DFT results

Ru, (001) film, about 9 Å thick, with Pt for the outermost Ru / GGA-PBEsol / mean nearest-neighbor separation: 2.661 angstrom / out-of-plane distance between the outermost atoms: 7.534 angstrom / substituent–host nearest-neighbor distance in the film: 2.672 angstrom
Ga4Te2SeS (No. 156), neutral sulfur-on-tellurium antisite (site 2 of 2), 32-atom cell / PBE+D3(BJ) / average nearest-neighbor outward relaxation at the defect site: -0.086 angstrom / largest displacement of a host atom: 0.087 angstrom
Ta3W3N4 (No. 99) / r²SCAN / mean density of states in a window of roughly ±0.4 eV centred on EF: 0.275 states/eV per atom
In4PAsSb2 (No. 156), neutral antimony-on-arsenic antisite, under -0.75% of biaxial strain in the (0001) plane (on the ordered crystal's own axes), 32-atom cell, from the pure elements / GGA-PBEsol / defect formation energy: 0.36 eV
RuAl2N3 (No. 59) / GGA-PBE / mean density of states in a window of roughly ±0.4 eV centred on EF: 0.323 states/eV per atom
VSe (11-20) (No. 194), 3.6 Å film / PW91 (remark: not the ground state) / calculated energy band gap: 0.00 eV
SiTe2, neutral silicon-on-tellurium antisite in a sheet, 36-atom cell / GGA-PBE / out-of-plane distance between the outermost atoms: 3.587 angstrom / average nearest-neighbor outward relaxation at the defect site: -0.127 angstrom / largest displacement of a host atom: 0.383 angstrom
YTaSi2 (Pmc21), (010) surface, 10.6 Å film / r²SCAN (remark: doubtful: it includes the strain energy of another functional's geometry) / surface energy γ: 1.56 J m⁻²
ordered Hf0.75Zr0.25Se2 (No. 10), bismuth-on-hafnium substitution (site 2 of 2), 1 in 6 / DFT-LDA / calculated widest gap in the density of states around EF: 0.391 eV / calculated HOMO-LUMO energy gap ΔEHL: 0.000 eV
Pt, neutral nitrogen interstitial defect, 27-atom cell, from the pure elements / GGA-PBE (remark: doubtful: it includes the strain energy of another functional's geometry) / defect formation energy: 3.39 eV
ZrSnS2Se2 (No. 156) / PBE0 / calculated widest gap in the density of states around EF: 1.489 eV / calculated HOMO-LUMO energy gap ΔEHL: 1.489 eV
LiPt, (11-20)-oriented film, about 8 Å thick, with Ag for the outermost Li / GGA-PBEsol / calculated energy band gap: 0.00 eV
CuIrAl (No. 47), neutral vacancy on the aluminum sublattice, 24-atom cell, from the pure elements / PET-MAD-S 1.6 (machine-learned potential) / defect formation energy: 3.48 eV
ordered Ge0.5Si0.5O2 (No. 109) / MACE-MPA-0 (machine-learned potential) / atomic volume: 8.9 Å3/atom
ordered Pt2Ge0.5Si0.5 (No. 12), antimony-on-silicon substitution, 1 in 4 / PW91 / mean density of states in a window of roughly ±0.4 eV centred on EF: 0.278 states/eV per atom
Nb2CN (No. 123) / DFT-LDA / mean density of states in a window of roughly ±0.2 eV centred on EF: 0.415 states/eV per atom / average vF: 8.315 10⁵ m/s
TiGeSi (Fdd2), (010) surface, 10.7 Å film / GGA-PBEsol / work function: 3.97 eV
InSiGeNbO8 (No. 119) / mBJ / mh* (harmonic average over directions): 1.786 m0
SnSiO4 (Cmmm), (010) surface, 13.0 Å film / HSE06@PBE / calculated energy band gap: 3.08 eV
hexagonal YPdAl / DFT-LDA (remark: doubtful: it relaxed to a cell whose proportions differ from the given one's by over 8%) / atomic volume: 18.8 Å3/atom
GeSb2Se2Te2 (No. 160), neutral vacancy on the tellurium sublattice (next to 6 Sb), 28-atom cell, from the pure elements / r2SCAN+rVV10 (remark: doubtful: it includes the strain energy of another functional's geometry) / defect formation energy: 1.76 eV
orthorhombic perovskite YScO3 (100), 11.5 Å film / PET-OMat-S (machine-learned potential) / surface energy γ: 1.18 J m⁻²
GaN, neutral hydrogen interstitial defect, under +1% of biaxial strain in the (0001) plane, 36-atom cell, N-rich / PET-MAD-S 1.6 (machine-learned potential) / defect formation energy: 1.20 eV
NbWSSe3 (No. 156), neutral vacancy on the tungsten sublattice, 24-atom cell / PBE+D3(BJ) / average nearest-neighbor outward relaxation at the defect site: 0.021 angstrom / largest displacement of a host atom: 0.116 angstrom
Cd3F2Br4 (No. 139) / GGA-PBEsol / E_form: -1.24 eV atom⁻¹
SrZnNF (100) (No. 129), 3.7 Å film / HSE06@PBE / calculated Eg^dir: 1.995 eV
WMoS2Se2 (No. 8), freestanding sheet, 1 layer / PBE+D3(BJ) (remark: doubtful) / electron effective mass m*: 0.58 m0
ZrTiGe2Si2 (No. 5) / PET-MAD-S 1.6 (machine-learned potential) / frequency of the lowest Γ-point optical mode (negative values denote imaginary frequencies): 89.08 1/cm
CoAgAl2 (No. 123), nickel-on-cobalt substitution, under -3% of biaxial strain in the (001) plane (on the ordered crystal's own axes), 25% Ni / DFT-LDA / mean density of states in a window of roughly ±0.4 eV centred on EF: 0.443 states/eV per atom / largest local spin magnetic moment μ_spin: 0.021 μ_B
InGaBAlP4 (Pm) / GGA-PBEsol / atomic volume: 18.9 Å3/atom
In2GaAlP4 (No. 8) / GGA-PBEsol / bulk modulus: 76 GPa
SnGe2SiO8 (No. 44), boron-on-germanium substitution (site 2 of 2), 16.7% B / GGA-PBEsol / lattice constant a: 6.230 angstrom / lattice constant b: 6.337 angstrom / c-axis length: 5.931 angstrom / avg. dopant–NN distance (6 neighbors): 1.909 angstrom / volumetric strain based on volume per atom: 0.439 %